PBE gives Hf2ZrTiO8 (C2/m, #12) (under biaxial strain of -1.5% in the (001) plane) a longest Hf–neighbour distance in the first coordination sphere of 2.101 Å and an out-of-plane strain normal to (001) of 1.811 %. PBEsol gives HfZr2Ti2N5 (Immm, #71) (under biaxial strain of +0.5% in the (001) plane) a longest Hf–neighbour distance in the first coordination sphere of 2.224 Å and an out-of-plane strain normal to (001) of -0.331 %. PBE predicts that Pb2Hf2N3F3 (Pmmm) has a longest Hf–neighbour distance in the first coordination sphere of 2.320 Å. PBE predicts that HfW2N3 (P2/m) (at 2.5 GPa) has a longest Hf–neighbour distance in the first coordination sphere of 2.253 Å and a volumetric change of -0.776 %. PBE gives Hf3ZrO8 (P-4m2, #115) (under biaxial strain of -1.2% in the (001) plane) (remark: doubtful) a longest Hf–neighbour distance in the first coordination sphere of 2.053 Å. PBE predicts that HfMgZn4 (Pmma) (-0.75% biaxial strain in the (001) plane) has a longest Hf–neighbour distance in the first coordination sphere of 3.181 Å and an out-of-plane strain normal to (001) of 0.531 %. r2SCAN gives HfTiNb2N4 (P2/m, #10) (under biaxial strain of +0.75% in the (001) plane) a longest Hf–neighbour distance in the first coordination sphere of 2.193 Å and an out-of-plane strain normal to (001) of -0.752 %. PBE predicts that HfZrO4 (Pmmn, #59) (under biaxial strain of +2.4% in the (001) plane) has a longest Hf–neighbour distance in the first coordination sphere of 2.091 Å and an out-of-plane strain normal to (001) of -0.846 %.